crystal	theory	shortest bond from adsorbate Br to surface Mo [Å]	C-H bond length within the adsorbate [Å]	C-Br bond length within the adsorbate [Å]
CH3Br adsorbate on Mo(111)	rev-vdW-DF2	2.74	1.09	2.10